Within DFT (r2SCAN), SrCaZnGa (space group Amm2) is found to have a wavelength (dip in reflectance) of 520 nm and a reflectance (dip in reflectance) of 48 %.